gamma-UO2(OH)2: theory against experiment

Formation energy: expt.: -1531.4 kJ/mol, or -2.2674 eV/atom (formation enthalpy, γ, monoclinic, 298.15 K) | calculated: r²SCAN+rVV10 -2.304 eV/atom